Computed values

r2SCAN ΔSCF on r2SCAN+rVV10 geometries run on low-cristobalite SiO2(101) with surface Si–CH3 species at an areal density of 4.9 nm⁻², F atom (bonded to Si of the surface) of reacted WF6 (split into CH3F5W (with CH3 from the slab, with no bond to the surface) and F (on Si)), areal coverage of 0.61 per square nanometer (remark: not checked against measurements; other products may be lower) finished: ΔBE(F 1s) vs. F bonded to W in WF6(g) = -1.65 eV, initial-state contribution to the F 1s core-level shift relative to F bonded to W in gas-phase WF6 = -1.57 eV, electronic relaxation part of the fluorine 1s XPS shift, referenced to F attached to W in WF6 vapour = -0.08 eV
PBEsol ΔSCF on r2SCAN+rVV10 geometries run on pristine monoclinic HfO2(-111), F atom (bonded to Mo, and to Hf of the surface; one of 3 alike) of intact adsorbed MoF6, areal coverage of 0.76 per square nanometer (remark: not checked against measurements; at best metastable, as a reacted form is lower) finished: ΔBE(F 1s) vs. F bonded to Mo in MoF6(g) = -2.30 eV
PBEsol ΔSCF on r2SCAN+rVV10 geometries run on clean α-Al2O3(0001) slab, F atom (bonded to S, and to Al of the surface) of intact adsorbed SF6, areal coverage of 0.73 per square nanometer (remark: not checked against measurements; less sure, as electrons probably drifted into a level that the hole pulls down) finished: ΔBE(F 1s) vs. F bonded to S in SF6(g) = -0.51 eV
RPBE ΔSCF on r2SCAN+rVV10 geometries run on Ru(0001)-(2×2) with 0.25 ML of O in hcp sites, F atom (bonded to Ru of the surface) of intact adsorbed ClF3, areal coverage of 0.99 per square nanometer (remark: not checked against measurements; partly dissociated, with a bond stretched by over 18%; at best metastable, as a reacted form is lower) finished: F 1s binding energy shift relative to F bonded to Cl in gas-phase ClF3 (1.71 Å from its heavy neighbor), with the adsorbate-free surface's work function added = -4.59 eV
r2SCAN ΔSCF on r2SCAN+rVV10 geometries run on H/Si(100)-(2×1) (1 ML, one H per dimer atom), F atom (in C5H3F6O2; bonded to C; one of 6 alike) of reacted hexafluoroacetylacetone (enol) (turned into C5H3F6O2 (with H from the slab, on Si)), areal coverage of 0.85 per square nanometer (remark: not checked against measurements; other products may be lower) finished: F 1s binding energy minus that of F bonded to C in gaseous hexafluoroacetylacetone at 1.34 Å from its non-hydrogen neighbor = -1.85 eV, initial-state part of the F 1s shift (relative to F bonded to C in gaseous Hhfac, 1.34 Å from its heavy neighbour) = -1.00 eV, final-state (screening) part of the F 1s shift (relative to F bonded to C in gaseous Hhfac, 1.34 Å from its heavy neighbour) = -0.85 eV
HSE06 ΔSCF on r2SCAN geometries run on InGaZnO4 (P2/m), interstitial F next to interstitial F, Ga and Zn ordered in rows, charge -2, on the O site with 2 Ga at 1.90 Å and 2 Zn at 1.99 to 2.34 Å, atom: F with 1 Ga at 1.87 Å, 2 Zn at 1.99 to 2.18 Å and 2 O at 2.37 to 2.42 Å, part of the defect (remark: such values missed their lab check, which had only other elements) finished: F 1s core-level binding energy shift relative to substitutional F on the O site in charge state +1 = -2.15 eV